Simulation summary

Formula	System	Method	Result
GeF$_{4}$(OH)$_{2}$²⁻ (aq)	octahedral, singlet	ωB97M-V/SMD//B3LYP-D4 with no outer waters	smallest Ge–F Wiberg bond index (WBI) 0.47; largest Ge–F Wiberg bond order 0.49; bond order between germanium and coordinated OH⁻ from Wiberg analysis 0.60
aqueous [GeF4(OH)(H2O)]⁻	octahedral, singlet	ωB97M-V/SMD//B3LYP-D4 with no outer waters	smallest Ge–F Wiberg bond index (WBI) 0.51; largest Ge–F Wiberg bond order 0.54; bond order between germanium and coordinated OH⁻ from Wiberg analysis 0.67; Ge–O(H2O) WBI 0.31